First-principles data

We ran ensemble Monte Carlo (on r2SCAN's valleys corrected by HSE06) on SrHfP₂ (I4̄2d) (bands: hse06, direction: fastest, kelvin: 300, field: 100, length: 50) (remark: with imaginary phonons left out) and found that its peak drift velocity vp of electrons is 0.456 10⁷ cm/s, its applied field needed to bring electrons to 90% of their highest drift velocity is 200 kV/cm, its percentage fall in electron velocity from its maximum on doubling the field is 14 %, its electron drift velocity vd at E = 100 kV/cm is 0.28 10⁷ cm/s, its average energy per electron in an electric field of 100 kV/cm is 0.056 eV and its average electron velocity over the first 50 nm at 100 kV/cm is 0.28 10⁷ cm/s.
When La2Zr2O7 (Fd-3m) is calculated with DFT-r2SCAN, the max. principal κL (300 K, BTE, r2SCAN) is 2.44 W/(m·K).
When Mg₄ZnSe₅ (Cmc2₁) (temperature: 300) is calculated with DFT-r2SCAN, the proportion of heat-carrying phonon scattering due to four-phonon interactions in an r2SCAN BTE calculation at room temperature is 15.8 % and the phonon mean free path at 50% cumulative lattice thermal conductivity at room temperature (BTE, r2SCAN) is 79.3 nm.
We ran Eliashberg theory (on r2SCAN's linear response, with PBEsol's spin-orbit correction) on Sc₂PbS (R3̄m) and found that its coherence length ξ of the defect-free superconductor from r2SCAN, with any correction for spin-orbit interaction is 32 nm, its λep⟨(ħω)²⟩ in r²SCAN, including any correction for spin–orbit coupling is 342 meV² and its logarithmic average phonon frequency ω_log in r2SCAN, including any spin-orbit correction is 11.6 meV.
When AuHg (P63/mmc) is calculated with DFT-r2SCAN, the ΔHf is 0.0 eV/atom.
When the (010) beta-NaFeO2-type cadmium germanium nitride surface is calculated with r2SCAN+rVV10, the surface energy σ is 1.9 J m-2.
When Al₄AsP₃ (P4̄3m) is calculated with DFT-HSE06, the atomic volume is 21 Å^3/atom.
When Mn₃Zn₁₁ (Cmmm) (gap: HSE06, wavelength: 365, period: 100, width: 30, height: 150) is calculated with r2SCAN, with independent particles, the index of refraction of the film at 365 nm is 2.06 and the film k at 365 nm is 3.63.
We ran PBE0 on Cs2ZrO3 (Cmcm) and found that its atomic volume is 22 Å^3/atom.
When the (213̄0) W₆Mo surface (R3̄) is calculated with DFT-r2SCAN, the surface energy σ is 3.6 J m-2.
We ran r2SCAN+rVV10, harmonic on KNaPtTe₂ (Cmc2₁) and found that its r2SCAN minimum phonon frequency ω_min over cell-doubling modes (< 0 if imaginary) is 17 1/cm, its r2SCAN frequency of the highest-lying Γ phonon before the LO-TO correction is 184 1/cm, its lowest Γ-point optical phonon frequency (r2SCAN, negative if imaginary) is 26 1/cm, its ⟨ωph⟩ (r2SCAN) is 113 1/cm, its zero-point energy (r2SCAN) is 21.1 meV/atom and its ratio of upper to lower edge energy of the lowest-energy phonon gap with the r2SCAN meta-GGA (taken as 1 if gapless) is 1.
We ran r2SCAN+rVV10 on Rb2Ag2SnTe4 (Ibam) and found that its net spin moment is 0.0 Bohr magnetons per atom.
When CuZn2GaTe4 (I-42m) is calculated with Boltzmann equation in r2SCAN, the proportion of κL due to wave-like phonon tunnelling at room temperature (Boltzmann equation, r2SCAN) is 1.04 %, the ratio of largest to smallest principal lattice thermal conductivity at room temperature from the phonon Boltzmann equation at the r²SCAN level is 1.02, the lattice contribution to the thermal conductivity along the least conducting axis at room temperature, calculated by solving the BTE with the r²SCAN functional is 12.05 W/(m·K), the average relative linewidth ⟨Γ/ω⟩ at room temperature from the r2SCAN phonon Boltzmann equation is 0.99 % and the average lattice thermal conductivity at room temperature (r2SCAN) is 12.2 W/(m·K).
When TaOsSb (F-43m) is calculated with DFT-r2SCAN, the atomic volume is 20 Å^3/atom.
When vanadium aluminum carbide MAX phase (P6₃/mmc) is calculated with DFT-r2SCAN, the ratio of the two largest principal plasma energies (smaller/larger) is 1, the flat-surface absorptance averaged over the solar spectrum is 49 %, the T_vis (daylight, 10 nm thick film) is 26 %, the −ε′/ε″ (633 nm) is 0.00, the reflectance at 633 nm is 41 % and the reflectivity difference ΔR between polarisations at λ = 633 nm is 10 points.
When magnesium orthosilicate (Mg₂SiO₄) (Pnma) (temperature: 300, grain: 20) is calculated with Boltzmann equation in PET-OMat, on a structure that the potential relaxed and DFT didn't, the off-diagonal share of the lattice thermal conductivity at room temperature in an MLIP-based BTE calculation is 6.00 %, the fraction of the scattering of heat-carrying phonons arising from four-phonon (4ph) processes at room temperature in a Boltzmann transport calculation with a machine learning interatomic potential (MLIP) is 4.0 %, the phonon mean free path at 50% cumulative lattice thermal conductivity at room temperature (BTE, machine-learning potential) is 21.8 nm, the aa component of the lattice thermal conductivity tensor at room temperature (phonon Boltzmann equation, ML interatomic potential) is 10.78 W/(m·K), the κph,b (300 K, MLIP + BTE) is 5.07 W/(m·K) and the lattice contribution to the c-axis thermal conductivity at room temperature from Boltzmann transport theory with a machine learning potential (MLP) is 9.26 W/(m·K). Measurements on Mg2SiO4 (Pnma) find a thermal conductivity of 3.46 W/(m K) (forsterite, ceramic) and a thermal conductivity of 5.06 W/(m K) (forsterite, 293 K).